Computed values

Formula & Space group & System & Theory & Remark & Result \\
\hline
Zr₃WSe₈ & R3̄m & - & HSE06 hybrid DFT & - & density of states N(E) averaged over approximately EF ± 0.4 eV 0.354 states/eV per atom \\
CdRuNi₂C & P4/mmm & - & MACE-MPA-0 (machine-learned potential) & - & cell volume per atom 12.3 Å3/atom \\
SrCaSe₄ & P4/nbm & - & DFT (PBEsol) & - & effective mass of electrons 0.38 m0 \\
RhCoPtAl & Pmmm & spin spiral, turn angle 120° & DFT (PBEsol) & - & net spin moment 0.00 μB per atom \\
Rb₂BaZn₂S₄ & C2/m & - & SevenNet-0 (machine-learned potential) & - & cell volume per atom 29.3 Å3/atom \\
MnRh₂Cd₄ & P4/mmm & - & DFT (PBEsol) & - & cell volume per atom 17.9 Å3/atom \\
ZnIn2SnO6 & R3 & - & r2SCAN meta-GGA & - & cell volume per atom 12.1 Å3/atom \\
tetragonal rutile vanadium dioxide & - & - & HSE06 hybrid DFT & - & largest local spin magnetic moment μ_spin 0.892 μB \\
Cs2LiRhF6 & Fm-3m & - & SG4 & doubtful & harmonic average of the effective mass of holes over crystal directions 8.489 m0 \\
Sr₂VInAl₂S₈ & P4̄2m & - & DFT (PBEsol) & - & C44 12.32 GPa; largest local spin magnetic moment μ_spin 1.713 μB; Poisson's ratio from the Hill-averaged bulk and shear moduli 0.290; polycrystalline longitudinal sound velocity 4.346 km/s; shear sound speed (polycrystalline) 2.362 km/s; Debye temperature from elastic constants 272.8 K \\
Ga₂Al₅Sb₇ & R3m & - & optB88-vdW & - & effective mass of electrons 0.06 m0 \\
TiCrP₈ & C2 & - & LAK & - & net spin moment 0.13 μB per atom \\
Hf₄N₂AsS & P6̄m2 & - & r2SCAN meta-GGA & - & density of states N(E) averaged over approximately EF ± 0.2 eV 0.356 states/eV per atom \\
Ga3BNAs3 & Cm & - & PET-MAD-S 1.6 (machine-learned potential) & - & cell volume per atom 17.5 Å3/atom \\
ZrSnSi4CGe5 & R3 & - & optB86b-vdW & - & density of states N(E) averaged over approximately EF ± 0.4 eV 0.468 states/eV per atom \\
K₃MnCl₅ & I4/mcm & AFM, alternating (101) planes & r2SCAN meta-GGA & - & net spin moment 0.00 μB per atom \\